Calculated properties

Q: What does SevenNet-l3i5 (machine-learned potential) give for cubic Fe2MnPd in No. 225 (pressure: 15 GPa)?
A: The atomic volume is 12 A^3/atom.